amorphous InGaZnO4, In atom (with a share of the trapped electrons; neighbours O at 2.16, 2.23, 2.32 and 2.39 Å; nearest metal Ga at 3.30 Å; 3.45 Å from the defect) at interstitial H (charge -1; as a hydroxyl; nearest metals Ga at 2.4 Å, Ga at 2.5 Å, Ga at 2.7 Å, In at 2.8 Å and Ga at 2.9 Å); HSE06 ΔSCF on r2SCAN geometries (remark: not checked against measurements; a learned potential made the glass; it may ionize in a larger cell; metals trap two of the electrons, and in HSE06 such forms are almost never as stable as charge +1; without the cell's charged background, about 0.2 eV higher per unit of positive charge); In 3d core-level binding energy shift relative to the In average in the defect-free film: -1.40 eV